Computed values

We ran r²SCAN + SOC on CrVO4 (Imma) and found that its magnetic anisotropy constant is 0.054 MJ/m³ and its magnetic anisotropy energy is 0.021 meV per magnetic atom. When Fe$_{3}$PdAs$_{4}$ (Pm, #6) is calculated with r²SCAN + SOC, the magnetic anisotropy constant is 0.057 MJ/m³ and the magnetic anisotropy energy is 0.014 meV per magnetic atom. When NiAs-type VP is calculated with r²SCAN + SOC, the magnetic anisotropy constant is 0.022 MJ/m³ and the magnetic anisotropy energy is 0.0039 meV per magnetic atom. We ran r²SCAN + SOC on Tl$_{2}$TcBr$_{6}$ (Fm-3m, #225) and found that its magnetic anisotropy constant is -0.0012 MJ/m³ and its magnetic anisotropy energy is -0.0020 meV per magnetic atom.